DFT results

rev-vdW-DF2 gives the band of the antisymmetric C-H stretch of CH3 bonded to N (the higher in wavenumber of 2 such; 2 modes per cell) at the reacting site after the step O-Mo(NMe2)3* → O-MoH(NMe2)2* + MeN=CH2 (earlier: Mo(NMe2)4 binds at O-H and loses NMe2 as HNMe2) on α-cristobalite SiO2(101) with 4.9 single silanols per nm² (1.6 nm² cell) (remark: such values missed their lab check in r2SCAN+rVV10; the product may have lower forms) a harmonic wavenumber (intensity-weighted mean) of 3044 cm-1.
PBEsol ΔSCF on r²SCAN+rVV10 geometries predicts that an F atom (in F5W; bonded to W; F-W 1.89 Å) of the adsorbed product of the step WF6 → WF5* + F* on bare Rh(111) slab (adsorbed at an areal density of 1.01/nm²) (remark: not checked against measurements; the product may have lower forms; a charge-transfer final state, so the main line may lie higher) has a core-level F 1s binding-energy shift (relative to F bonded to W in gaseous WF6, after adding the adsorbate-free surface's work function) of -4.68 eV.
r²SCAN on r²SCAN+rVV10 geometries predicts that the reaction Si-Si + H2S → Si-SH + H-Si of one molecule with one Si-Si bond in hydrogenated amorphous silicon, with 10% H (modelled as H12Si108) (at one 2.39 Å bond picked for a low transition state, with the attacked Si bonded to 4 Si, and the leaving Si to 4 Si at angles of 94°, 120° and 124° to the bond) (remark: the same calculation in r2SCAN+rVV10 missed its lab check on reaction energies; a learned potential made the glass; some cells of the glass have a lower form) has a reaction energy (from the free gas and the empty glass, negative if favourable) of 0.34 eV.
r²SCAN predicts that an O atom (bonded to 2 Ga and 1 Zn; 3.59 Å from the defect) at interstitial H (charge +1; as a hydroxyl; nearest metals Zn at 2.5 Å, In at 2.7 Å, Zn at 3.0 Å, Zn at 3.1 Å and Ga at 3.4 Å) in low-density amorphous InGaZnO$_{4}$ (5.24 g/cm³) (remark: such values missed their lab check; a learned potential made the glass; includes a lasting rearrangement of the glass) has a quadrupole coupling C_Q of ¹⁷O of 3.52 MHz and a field-gradient asymmetry η of 0.63.
r²SCAN gives the point defect $\mathrm{Ni_{Ga}}$ in CuAu-I GaAlAs$_{2}$ (chemically ordered alloy) a unpaired electrons (charge 0) of 3, a unpaired electrons (charge -1) of 2, a unpaired electrons (charge -2) of 1, a local moment on the Ni atom (charge 0, in its PAW sphere) of 1.29 μB, a local moment on the Ni atom (charge -1, in its PAW sphere) of 1.19 μB and a local moment on the Ni atom (charge -2, in its PAW sphere) of 0.76 μB.
r²SCAN+rVV10//rev-vdW-DF2 gives cyclo[CH(SiCl$_{3}$)CHCHCHCH]* + * → cyclo[CH(SiCl$_{2}$)CHCHCHCH]* + Cl* on Si-terminated ZrSi$_{2}$(021), Miller indices referred to axes with c < a < b (remark: the same calculation in rev-vdW-DF2 missed its lab check; DFT didn't follow the whole path) an activation barrier from the adsorbed reactant of 1.40 eV and an energy of the transition state relative to the gas-phase reactant of -0.28 eV.
r²SCAN+rVV10 predicts that the reaction Al(dmae)3* → Al vacancy + Al(dmae)3(g) (dmae = 2-dimethylaminoethoxide) at a top Al atom (originally bonded to 6 F) on sixfold-coordinated site on the α-AlF$_{3}$ (01$\bar{1}$2) surface (in-plane supercell area: 1.92 nm2) (remark: not checked against measurements; a state may be metastable) has a desorption energy of the etch product of 6.53 eV.
HSE06-D3(BJ)//r²SCAN+rVV10 gives the reaction Sn(NMe2)4 → Sn(NMe2)3* + NMe2* (dissociative adsorption) on bare ($\bar{1}$11) surface of monoclinic HfO$_{2}$ (1.31 nm² simulation cell) (remark: r2SCAN+rVV10 missed its lab check on barriers; a higher saddle may lie on the way; a lower path may exist; crowded by its periodic images; the saddle covers only a later part of the step; the saddle covers only part of the step) a reverse barrier of 0.14 eV.
r²SCAN+rVV10 gives Zn-Si co-doped wurtzite Al$_{0.67}$Sc$_{0.33}$N with 8.33% Zn and 8.33% Si on the cation sites (zero pressure, single Al$_{24}$Sc$_{16}$Si$_{4}$Zn$_{4}$N$_{48}$ SQS realization, uniform (no nucleation or domain walls) switching through the layered hexagonal structure) (remark: this method missed its lab check; real films switch at far lower fields) an intrinsic coercive field from the path's steepest slope (forward) of 13.8 MV/cm and an intrinsic coercive field from the path's steepest slope (backward) of 13.6 MV/cm.
r²SCAN+rVV10//rev-vdW-DF2 gives the reaction Ir(Cp)* → Ir* + (Cp)* on Ir(111) precovered with 3.9 N per nm² (periodic surface cell of 1.03 square nanometres) (remark: the same calculation in rev-vdW-DF2 missed its lab check on clean surfaces' barriers; DFT didn't follow the whole path) an activation barrier from the adsorbed reactant of 1.81 eV, a reverse activation barrier from the separately adsorbed products of 0.46 eV and an energy of the transition state less that on the clean surface, both relative to the gas of 0.74 eV.
ωB97M-V/SMD//B3LYP-D4 predicts that the cleavage of the W–O bond by aqueous HF$_{2}$⁻ in the WO$_{2}$(OH)-OWO$_{2}$OH cluster model of WO$_{3}$ (3 added explicit waters, c(etchant) = 1 mol/L, via initial addition of the new group to the metal) (remark: this method missed its lab check; includes the metal's uptake of water; the metal may hold too few waters; forms with a further bridge, which can be much lower, were left out) has an electronic energy of the reactant complex relative to the separated reactants of -127.9 kJ/mol, an electronic energy of the first intermediate relative to the separated reactants (with the bond whole and a new group other than water on the metal) of -174.5 kJ/mol, an electronic energy of the second transition state relative to the separated reactants (W-F forms and H transfer) of -138.8 kJ/mol, an electronic energy of the second intermediate relative to the separated reactants (with the bond whole and a new group other than water on the metal) of -198.8 kJ/mol and an electronic energy of the third transition state relative to the separated reactants (W-O breaks) of -136.3 kJ/mol.
HSE06 on r²SCAN geometries gives an O atom (bonded to 3 In and 1 Zn; to 2 In and 1 Zn without the defect; 2.50 Å from the defect) at interstitial H (charge -1; as H on metal; nearest metals In at 1.9 Å, In at 2.0 Å, Zn at 2.3 Å, Zn at 2.8 Å and In at 3.2 Å) in amorphous phase of In-Ga-Zn-O with 3:1:2 cation stoichiometry (remark: such values missed their lab check; a learned potential made the glass; usually not the lowest form at this charge) a quadrupole coupling C_Q of ¹⁷O of 3.38 MHz.